Simulation summary

Task: estimate the r2SCAN+rVV10 result for Bi14PdBr16 (P-1, #2).
Answer: shear modulus 6.1 GPa, Young's modulus 16.6 GPa, Poisson's ratio 0.35, density 6.70 g/cm³, bulk modulus of elasticity 18.3 GPa and universal anisotropy index A^U 0.73

Q: What does r2SCAN+U give for NiMoO4 (P21/c)?
A: The shear modulus is 45.0 GPa, the Young's modulus is 116 GPa, the Poisson's ratio is 0.29, the density is 4.76 g/cm³, the bulk modulus of elasticity is 88.2 GPa and the universal anisotropy index A^U is 0.29.

Q: What does r²SCAN give for Ta2GaC (R3m)?
A: The shear modulus is 124 GPa, the Young's modulus is 312 GPa, the Poisson's ratio is 0.26, the density is 13 g/cm³, the bulk modulus of elasticity is 212 GPa and the universal anisotropy index A^U is 0.26.
Measurements on Ta2GaC (P63/mmc) find a density of 13.05 g/cm³ (theoretical density from lattice parameters).

Task: estimate the r²SCAN result for Ba2CaPt7B2 (R-3m, #166).
Answer: shear modulus 54.1 GPa, Young's modulus 143 GPa, Poisson's ratio 0.32, density 13.2 g/cm³, bulk modulus of elasticity 130 GPa and universal anisotropy index A^U 0.42

Q: What does r2SCAN+rVV10 give for C10H20CaN2O8S2 (P-1)?
A: The shear modulus is 10.8 GPa, the Young's modulus is 28.1 GPa, the Poisson's ratio is 0.29, the density is 1.72 g/cm³, the bulk modulus of elasticity is 17.8 GPa and the universal anisotropy index A^U is 8.5.

Q: What does r²SCAN give for Ca2PtGa (P21/m, #11)?
A: The shear modulus is 18.9 GPa, the Young's modulus is 50.3 GPa, the Poisson's ratio is 0.33, the density is 5.75 g/cm³, the bulk modulus of elasticity is 49.2 GPa and the universal anisotropy index A^U is 0.29.

Q: What does r²SCAN give for BaAg2 (P6/mmm, #191)?
A: The shear modulus is 16.4 GPa, the Young's modulus is 42.8 GPa, the Poisson's ratio is 0.31, the density is 6.57 g/cm³, the bulk modulus of elasticity is 34.4 GPa and the universal anisotropy index A^U is 0.33.

Task: estimate the r²SCAN result for Sc6SnAs2S3 (C2/m, #12).
Answer: shear modulus 55.1 GPa, Young's modulus 137 GPa, Poisson's ratio 0.24, density 4.40 g/cm³, bulk modulus of elasticity 87.9 GPa and universal anisotropy index A^U 0.56

Q: What does r²SCAN give for NbRh (Pmma, #51)?
A: The shear modulus is 69.3 GPa, the Young's modulus is 189 GPa, the Poisson's ratio is 0.37, the density is 10.4 g/cm³, the bulk modulus of elasticity is 235 GPa and the universal anisotropy index A^U is 0.78.

Task: estimate the r²SCAN result for MnRh3Al2 (P-3m1, #164).
Answer: shear modulus 111 GPa, Young's modulus 281 GPa, Poisson's ratio 0.27, density 8.58 g/cm³, bulk modulus of elasticity 202 GPa and universal anisotropy index A^U 0.06

Q: What does r²SCAN give for HfCo4Ir (F-43m, #216)?
A: The shear modulus is 84.2 GPa, the Young's modulus is 224 GPa, the Poisson's ratio is 0.33, the density is 13.2 g/cm³, the bulk modulus of elasticity is 221 GPa and the universal anisotropy index A^U is 0.00.

Q: What does r2SCAN+U give for Fe-1212 (Sr2YCu2FeO7) (Ima2, #46)?
A: The shear modulus is 63.6 GPa, the Young's modulus is 163 GPa, the Poisson's ratio is 0.28, the density is 5.51 g/cm³, the bulk modulus of elasticity is 125 GPa and the universal anisotropy index A^U is 0.21.

Q: What does r²SCAN give for SrPdGa3 (Cmcm)?
A: The shear modulus is 41.2 GPa, the Young's modulus is 104 GPa, the Poisson's ratio is 0.27, the density is 6.65 g/cm³, the bulk modulus of elasticity is 74.9 GPa and the universal anisotropy index A^U is 0.25.

Q: What does r²SCAN give for ZrAl2B6 (P6/mmm, #191)?
A: The shear modulus is 138 GPa, the Young's modulus is 339 GPa, the Poisson's ratio is 0.23, the density is 4.23 g/cm³, the bulk modulus of elasticity is 204 GPa and the universal anisotropy index A^U is 0.93.

Q: What does r²SCAN give for Ca4Ir (I41/amd, #141)?
A: The shear modulus is 18.1 GPa, the Young's modulus is 45.2 GPa, the Poisson's ratio is 0.25, the density is 3.49 g/cm³, the bulk modulus of elasticity is 28.9 GPa and the universal anisotropy index A^U is 0.31.

Task: estimate the r2SCAN+rVV10 result for C19H24Cl2N2O9 (P1, #1).
Answer: shear modulus 5.6 GPa, Young's modulus 14.8 GPa, Poisson's ratio 0.32, density 1.57 g/cm³, bulk modulus of elasticity 13.3 GPa and universal anisotropy index A^U 2.9